Calculated properties

MoF6 adsorbed on a full inhibitor layer of butylphosphonic acid (bound by BuPO3H2 → PC4H10O3* + ½ H2; 5.6 per nm²), less one molecule per cell, on clean TiN (100) facet (1.78 nm² surface unit cell) was studied in r2SCAN+rVV10 (remark: not checked against measurements; it binds more strongly between the inhibitors; the adsorbed precursor is ionized, so this holds only at about one per cell), where its molecular adsorption energy (negative if bound) equals -1.68 eV. Within HSE06-D3(BJ)//r2SCAN+rVV10, RuO4 adsorbed on a full inhibitor layer of octylphosphonic acid (bound by OctPO3H2 + OH* → PC8H18O3* + H2O; 4.1 per nm²) on a-SiO2 slab with 4.1 surface OH per nm² (1.45 nm² surface unit cell) (remark: not checked against measurements; one patch of a glass that a learned potential made; the slab has a lower form) is found to have a molecular adsorption energy (negative if bound) of -0.62 eV. Within optB88-vdW//r2SCAN+rVV10, (cyclopentadienyl)tris(dimethylamido)hafnium adsorbed on a full inhibitor layer of methanethiol (bound by MeSH → CH3S* + ½ H2; 8.1 per nm²), less one molecule per cell, on W (110), bare (1.48 nm² surface unit cell) (remark: not checked against measurements; the reference layer relaxed to a lower form) is found to have a molecular adsorption energy (negative if bound) of -0.87 eV. Mo(CO)6 adsorbed on a full inhibitor layer of HCOOH (bound by HCOOH + NH2* → CHO2* + NH3; 4.3 per nm²), less one molecule per cell, on amorphous Si3N4 film surface with NH2 and NH site densities of 4.3 and 4.3 nm⁻², respectively (1.16 nm² surface unit cell) was studied in optB88-vdW//r2SCAN+rVV10 (remark: not checked against measurements; one patch of a glass that a learned potential made; the slab has a lower form), where its molecular adsorption energy (negative if bound) equals -0.77 eV. Tetrakis(dimethylamido)hafnium adsorbed on a full inhibitor layer of methanethiol (bound by MeSH → CH3S* + ½ H2; 6.3 per nm²) on Ru (0001), bare (1.57 nm² surface unit cell) was studied in rev-vdW-DF2//r2SCAN+rVV10 (remark: not checked against measurements), where its molecular adsorption energy (negative if bound) equals -0.58 eV.